DFT results

Within r²SCAN+rVV10, the (010) surface of brownmillerite Sr2In2O5 in Ima2 (remark: about 1.2 eV less on a face of like energy) is found to have a CBM depth below vacuum (semi-local functional) of 4.28 eV and an IE (semilocal DFT) of 5.70 eV.
The (001) surface plane of potassium holmium telluride (KHoTe4) in P4/nbm was studied in r²SCAN+rVV10 (remark: 4f levels left out), where its CBM depth below vacuum (semi-local functional) equals 1.21 eV and its IE (semilocal DFT) equals 1.51 eV.
The (100) surface plane of spinel zinc gallate in Fd-3m was studied in r²SCAN+rVV10, where its CBM depth below vacuum (semi-local functional) equals 3.60 eV and its IE (semilocal DFT) equals 6.84 eV.
The (010) surface of fergusonite LuNbO4 in C2/c was studied in r²SCAN+rVV10, where its CBM depth below vacuum (semi-local functional) equals 3.80 eV and its IE (semilocal DFT) equals 7.86 eV.
Within r²SCAN+rVV10, the (100) surface plane of HoVO4 (holmium orthovanadate) in I41/amd (remark: 4f levels left out) is found to have a CBM depth below vacuum (semi-local functional) of 4.71 eV and an IE (semilocal DFT) of 8.03 eV.
Within r²SCAN+rVV10, the (001) surface plane of GeSiSe3 in C2/m is found to have a CBM depth below vacuum (semi-local functional) of 4.24 eV and an IE (semilocal DFT) of 5.19 eV.
Within r²SCAN+rVV10, the (010) surface plane of copper cadmium aluminum sulfide (CuCdAlS3) in Cm is found to have a CBM depth below vacuum (semi-local functional) of 4.03 eV and an IE (semilocal DFT) of 5.12 eV.
Within r²SCAN+rVV10, the (100) surface plane of CdGa2Se2S2 in C2 is found to have a CBM depth below vacuum (semi-local functional) of 4.64 eV and an IE (semilocal DFT) of 6.97 eV.
The (20-1) surface of BiSc3S6 in P21/m was studied in r²SCAN+rVV10 (remark: about 0.8 eV more on a face of like energy), where its CBM depth below vacuum (semi-local functional) equals 4.02 eV and its IE (semilocal DFT) equals 5.84 eV.
Within DFT (r2SCAN), the (100) surface plane of malayaite (CaSnSiO5) is found to have a CBM depth below vacuum (semi-local functional) of 2.88 eV and an IE (semilocal DFT) of 7.15 eV.
The (10-14) surface plane of NaInO2 (sodium indate) in R-3m was studied in r²SCAN+rVV10, where its CBM depth below vacuum (semi-local functional) equals 2.85 eV and its IE (semilocal DFT) equals 5.54 eV.
The (001) surface of Cs2BeF4 in Pnma was studied in r²SCAN+rVV10, where its CBM depth below vacuum (semi-local functional) equals -0.94 eV and its IE (semilocal DFT) equals 7.02 eV.
Within DFT (r2SCAN), the (110) surface of MgCdGe2P4 in I-4 is found to have a CBM depth below vacuum (semi-local functional) of 3.75 eV and an IE (semilocal DFT) of 5.51 eV.
The (130) surface plane of barium yttrium copper telluride (BaYCuTe3) in Cmcm was studied in r²SCAN+rVV10 (remark: about 1.0 eV more on a face of like energy), where its CBM depth below vacuum (semi-local functional) equals 3.28 eV and its IE (semilocal DFT) equals 4.04 eV.
The (001) surface plane of Rb3Br2Cl in I4/mmm was studied in r²SCAN+rVV10, where its CBM depth below vacuum (semi-local functional) equals 1.38 eV and its IE (semilocal DFT) equals 6.33 eV.
The (0001) surface of Y2SiCl2 in R-3m was studied in r²SCAN+rVV10, where its CBM depth below vacuum (semi-local functional) equals 4.32 eV and its IE (semilocal DFT) equals 4.37 eV.
The (110) surface plane of ordered AlSb0.5P0.5 in I-42d was studied in r²SCAN+rVV10, where its CBM depth below vacuum (semi-local functional) equals 3.95 eV and its IE (semilocal DFT) equals 5.41 eV.
The (110) surface plane of B3 beryllium telluride was studied in DFT (r2SCAN), where its CBM depth below vacuum (semi-local functional) equals 3.05 eV and its IE (semilocal DFT) equals 5.43 eV.
Within r²SCAN+rVV10, the (001) surface plane of NaTl(SO4)2 in C2/m (remark: about 2.0 eV more on a face of like energy) is found to have a CBM depth below vacuum (semi-local functional) of 3.65 eV and an IE (semilocal DFT) of 6.28 eV.
Within r²SCAN+rVV10, the (001) surface plane of SmBi2O4Br in P4/mmm (remark: 4f levels left out) is found to have a CBM depth below vacuum (semi-local functional) of 5.41 eV and an IE (semilocal DFT) of 7.05 eV.
Within r²SCAN+rVV10, the (0001) surface of AlAsO3 in R-3 is found to have a CBM depth below vacuum (semi-local functional) of 1.74 eV and an IE (semilocal DFT) of 5.94 eV.
The (0001) surface plane of TlAsO3 in R-3 was studied in r²SCAN+rVV10, where its CBM depth below vacuum (semi-local functional) equals 2.50 eV and its IE (semilocal DFT) equals 5.32 eV.
The (100) surface plane of samarium thulium oxide (SmTmO3) in Pnma was studied in r²SCAN+rVV10 (remark: about 0.4 eV more on a face of like energy; 4f levels left out), where its CBM depth below vacuum (semi-local functional) equals 0.63 eV and its IE (semilocal DFT) equals 6.09 eV.
The (110) surface plane of ordered CdTe0.75Se0.25 in P-43m was studied in r²SCAN+rVV10, where its CBM depth below vacuum (semi-local functional) equals 4.47 eV and its IE (semilocal DFT) equals 5.58 eV.